When TiVO₄ [Pmn2₁, #31] is calculated with r2SCAN+D3(BJ)-ATM, the net magnetization is 0.17 μ_B/atom.
We ran r²SCAN on MnFeCo₂ [P4mm, #99] (-0.5% axial strain in the [100] direction) and found that its net magnetization is 2.25 μ_B/atom.
When Ni2InVO6 [R3] is calculated with PBE+U, the net magnetization is 0.00 μ_B/atom.
We ran HSE on LaGdCuO4 [Cmmm] (remark: doubtful) and found that its net magnetization is 1.00 μ_B/atom.
We ran GGA-PBE on NaLiFe₂Bi₂ [P4mm, #99] and found that its net magnetization is 0.85 μ_B/atom.
When LaSc₂RuO₆ [R3, #146] is calculated with vdW-DF-cx, the net magnetization is 0.10 μ_B/atom.
When alpha-MnSO₄ is calculated with r²SCAN, the net magnetization is 0.00 μ_B/atom.
When Co₂FeIn [P4/mmm, #123] (same cell size and shape as Co₂FeAl) is calculated with GGA-PBEsol, the net magnetization is 1.24 μ_B/atom.
We ran GGA-PBEsol on Fe₃Co₂Mn [P3̄m1, #164] ((101̄0) plane strained biaxially by +1%) and found that its net magnetization is 2.13 μ_B/atom.
When MnTe [P63/mmc] (at 6 GPa) is calculated with GGA-PBEsol, the net magnetization is 0.00 μ_B/atom.
When Zr₁₈FeCo₄Si₄ [Pm, #6] is calculated with GGA-PBE, the net magnetization is 0.04 μ_B/atom.
We ran GGA-PBEsol on TiMnSi₂ [P2₁, #4] (-0.5% axial strain in the [001] direction) and found that its net magnetization is 0.12 μ_B/atom.
We ran DFT-LDA on K₂CuF₄ [I4/mmm, #139] (remark: not the ground state) and found that its net magnetization is 0.00 μ_B/atom.
We ran MS2 on Ni [Fm3̄m, #225] (moments aligned ferromagnetically) and found that its net magnetization is 0.79 μ_B/atom. Experiment gives Ni (fcc, Fm-3m) a saturation moment per atom of 0.61 μB (298 K).
We ran BLYP on Co₃Cu₃Sb₂ [P4̄m2, #115] and found that its net magnetization is 0.30 μ_B/atom.
We ran LDA (VWN) on FeCoNi₂ [R3̄m, #166] ((0001) plane strained biaxially by -0.5%) and found that its net magnetization is 1.28 μ_B/atom.